Calculated properties

wurtzite ZnO [P63mc], Tc on Zn's site, charge +2, spin 1/2, about Cs symmetry, nucleus: Zn with 4 O at 1.97 to 2.02 Å, 3.42 Å from the atom with the most spin by DD-PBE0 on HSE06 geometries (remark: the ground state is unsure) => zinc-67 nuclear quadrupole coupling constant (NQCC) 6.58 MHz, spin-up minus spin-down electron count in the atom's Voronoi cell 0.004 electrons
diamond-cubic Ge [Fd-3m], interstitial Zn, at the measured lattice, charge +1, spin 1/2, about Td symmetry, nucleus: Zn with 10 Ge at 2.56 to 2.88 Å, part of the defect and with the most spin by r2SCAN on HSE06 geometries (remark: probably depends on the cell's size) => zinc-67 nuclear quadrupole coupling constant (NQCC) 0.00 MHz, spin-up minus spin-down electron count in the atom's Voronoi cell 0.231 electrons
wurtzite AlN [P63mc], Y on Al's site next to Zn on Al's site, charge +1, spin 1, about C1 symmetry, nucleus: Zn with 4 N at 1.93 to 2.19 Å, part of the defect, 1.96 Å from the atom with the most spin by DD-PBE0 on HSE06 geometries => zinc-67 nuclear quadrupole coupling constant (NQCC) 41.4 MHz, spin-up minus spin-down electron count in the atom's Voronoi cell 0.071 electrons
InGaZnO4 [P2/m], Rh on Ga's site, Ga and Zn ordered in rows, charge 0, spin 1, about Cs symmetry, nucleus: Zn with 4 O at 1.97 to 1.99 Å, 3.36 Å from the atom with the most spin, mean of 2 alike by DD-PBE0 on HSE06 geometries => zinc-67 nuclear quadrupole coupling constant (NQCC) 5.31 MHz, spin-up minus spin-down electron count in the atom's Voronoi cell 0.008 electrons
beta-gallium sesquioxide, Zn at the Ga position complexed with a Li interstitial defect, charge +1, spin 1/2, on the Ga site with 4 O at a mean 1.84 Å, about C1 symmetry, nucleus: Zn with 4 O at 1.85 to 2.02 Å and 1 Li at 2.27 Å, part of the defect, 1.92 Å from the atom with the most spin by HSE06 => zinc-67 nuclear quadrupole coupling constant (NQCC) -25.4 MHz, quadrupolar asymmetry parameter ηQ 0.33, spin-up minus spin-down electron count in the atom's Voronoi cell 0.002 electrons, s-orbital spin population in the atom's PAW sphere -0.004 electrons, atomic p spin population ρp (PAW sphere) -0.005 electrons, d contribution to the site's PAW-sphere spin magnetisation 0.011 electrons
ordered Hf₀.₅Zr₀.₅O₂ [Pc], Zn at the Hf position, polar orthorhombic phase, Hf and Zr in alternate (001) planes, charge -1, spin 1/2, about C1 symmetry, nucleus: Zn with 6 O at 2.09 to 2.26 Å, part of the defect, 2.09 Å from the atom with the most spin by r2SCAN on HSE06 geometries (remark: this charge is never the stable one; the sign means little, as η is near 1) => zinc-67 nuclear quadrupole coupling constant (NQCC) -9.64 MHz
wurtzite GaN [P63mc], In on Ga's site next to Zn on Ga's site, charge 0, spin 1/2, about Cs symmetry, nucleus: Zn with 4 N at 1.98 to 2.13 Å, part of the defect, 2.13 Å from the atom with the most spin by HSE06 => zinc-67 nuclear quadrupole coupling constant (NQCC) 38.7 MHz, quadrupolar asymmetry parameter ηQ 0.17, spin-up minus spin-down electron count in the atom's Voronoi cell 0.040 electrons, s-orbital spin population in the atom's PAW sphere -0.012 electrons, atomic p spin population ρp (PAW sphere) 0.013 electrons, d contribution to the site's PAW-sphere spin magnetisation 0.045 electrons
rutile tin(IV) oxide, Nb at the Sn position complexed with Zn at the Sn position, charge +1, spin 1, about C1 symmetry, nucleus: Zn with 4 O at 1.93 to 2.22 Å, part of the defect, 2.32 Å from the atom with the most spin by r2SCAN on HSE06 geometries => zinc-67 nuclear quadrupole coupling constant (NQCC) 21.4 MHz, spin-up minus spin-down electron count in the atom's Voronoi cell 0.006 electrons
MgO (magnesium monoxide), Zn at the Mg position, charge +1, spin 1/2, about D2h symmetry, nucleus: Zn with 6 O at 2.02 to 2.13 Å, part of the defect, 2.02 Å from the atom with the most spin by r2SCAN on HSE06 geometries (remark: the sign means little, as η is near 1) => zinc-67 nuclear quadrupole coupling constant (NQCC) -18.1 MHz
alpha-Al2O3 [R-3c], Si on Al's site next to Zn on Al's site, charge -1, spin 1/2, about C1 symmetry, nucleus: Zn with 6 O at 1.92 to 2.20 Å, part of the defect, 3.48 Å from the atom with the most spin by HSE06 (remark: this charge is never the stable one) => zinc-67 nuclear quadrupole coupling constant (NQCC) 17.4 MHz, quadrupolar asymmetry parameter ηQ 0.14, spin-up minus spin-down electron count in the atom's Voronoi cell 0.003 electrons, s-orbital spin population in the atom's PAW sphere 0.002 electrons, atomic p spin population ρp (PAW sphere) 0.001 electrons